{"formula": "SiC", "sg": "F-43m, No. 216", "case": "Sc_Si at the Si core of the 90° Shockley partial dislocation, Burgers vector 1/6⟨112⟩, line along ⟨110⟩, glide plane (111), core structure: glide set, with the double-period reconstruction, one defect per 12.3 Å of line", "xc": "HSE06 on r²SCAN geometries", "remark": "the same calculation in r2SCAN missed its lab check in Si", "E_b to the dislocation (E_b > 0 attractive), E_F − E_VBM = 0.64 eV [eV]": 3.47, "E_b to the dislocation (E_b > 0 attractive), E_F − E_VBM = 2.23 eV [eV]": 1.48}
{"formula": "InP", "sg": "F-43m, No. 216", "case": "H_i at the In core of the perfect 60° dislocation, Burgers vector 1/2⟨110⟩, line along ⟨110⟩, glide plane (111), core structure: glide set, with a 5/7 ring and a single period, one defect per 16.7 Å of line", "xc": "HSE06 on r²SCAN geometries", "remark": "the same calculation in r2SCAN missed its lab check in Si; includes the potential of a charged line, which depends on the cell", "E_b to the dislocation (E_b > 0 attractive), E_F − E_VBM = 0.24 eV [eV]": 0.55, "E_b to the dislocation (E_b > 0 attractive), E_F − E_VBM = 1.2 eV [eV]": 1.15}
{"formula": "Si", "sg": "Fd-3m, No. 227", "case": "He interstitial at the Lomer dislocation, Burgers vector 1/2⟨110⟩, line along ⟨110⟩, glide plane (001), core structure: 5/7 ring, one defect per 15.4 Å of line", "xc": "r²SCAN", "remark": "this method missed its lab check; the crystal between the cell's cores is strongly sheared", "E_b to the dislocation (E_b > 0 attractive), E_F − E_VBM = 0.21 eV [eV]": 0.70, "E_b to the dislocation (E_b > 0 attractive), E_F − E_VBM = 0.54 eV [eV]": 0.70}
{"formula": "GaAs", "sg": "F-43m", "case": "interstitial O at the Ga core of the Lomer edge dislocation, Burgers vector 1/2⟨110⟩, line along ⟨110⟩, glide plane (001), core structure: 5/7 ring, one defect per 16.0 Å of line", "xc": "HSE06 on r²SCAN geometries", "remark": "the same calculation in r2SCAN missed its lab check in Si; may be much too strong, as the cell's other dislocations add to the shear; the crystal between the cell's cores is strongly sheared", "E_b to the dislocation (E_b > 0 attractive), E_F − E_VBM = 0.28 eV [eV]": 1.59, "E_b to the dislocation (E_b > 0 attractive), E_F − E_VBM = 0.69 eV [eV]": 1.59}